Computed values

| Crystal | Space group | Case | Functional | Remark | Result |
|---|---|---|---|---|---|
| amorphous InGaZnO_x (In/Ga/Zn molar ratio 1/1/4) | - | Zn atom (bonded to 4 O; 3.32 Å from the defect) at interstitial H (charge -1; as H on metal; nearest metals Zn at 1.9 Å, In at 1.9 Å, Zn at 2.2 Å, Zn at 2.5 Å and Zn at 3.2 Å) | r2SCAN meta-GGA | not checked against measurements; a learned potential made the glass; usually not the lowest form at this charge; includes a lasting rearrangement of the glass; without the cell's charged background, about 0.2 eV higher per unit of positive charge; with the core hole its sign may differ | Zn 1s XPS binding energy shift (initial-state approximation) referenced to the mean of all Zn sites in the defect-free film -0.43 eV; ΔEB(Zn 1s, initial state) with respect to the same site in the defect-free cell 0.05 eV |
| MoO2I2* → MoO2I* + I* on Mo(321) precovered with 10.8 H/nm² | - | 1.11 nm² cell | rev-vdW-DF2 | this method missed its lab check on clean surfaces' barriers; the layer rearranges into a higher form than its reference, and a lower one may exist | apparent activation barrier, referenced to the gas-phase reactant -5.15 eV; ΔETS relative to the clean surface (gas-phase reference for both) 1.72 eV |
| tetragonal HfSiO4 | I4_1/amd, no. 141 | defect pair of O-site F and Si-site Al, charge -1, spin 1/2, about Cs symmetry, nucleus: Si with 4 O at 1.60 to 1.63 Å, 3.6 Å from the atom with the most spin | PBEsol on HSE06 geometries | this charge is never the stable one; the isotropic part lacks core polarization | isotropic hyperfine interaction with the ²⁹Si nucleus -1.42 MHz; axial spin-dipolar term b of the ²⁹Si A-tensor (A∥ = a_iso + 2b) -1.48 MHz |
| gas-phase dissociative electron attachment e⁻ + SbH(tBu)2 → SbH(tBu)⁻ + tBu | - | - | ωB97M-V//ωB97X-D3(BJ) | not checked against measurements | thermochemical threshold Eth(0 K) 0.80 eV |